DFT results

PBEsol gives the band of the Si-O stretch of OH bonded to Si (mixed with the motion of the slab's own bonds; the lower in wavenumber of 2 such; one mode per cell) at the reacting site after the step O-Ru(C5H5)* + H2O → O-Ru(OH)* + CpH (earlier: RuCp2 binds at O-H and loses Cp as CpH) on OH-terminated α-cristobalite SiO₂(101) with 4.9 single Si-OH groups per nm² (supercell cross-section 1.6 nm²) (remark: not checked against measurements; the product may have lower forms) an infrared intensity (per cell, field normal to the surface) of 3.4 km/mol.